Simulation summary

Task: estimate the r2SCAN result for trigonal Ru$_5$Ge (space group No. 164).
Answer: calculated band gap E$_g$ 0.00 eV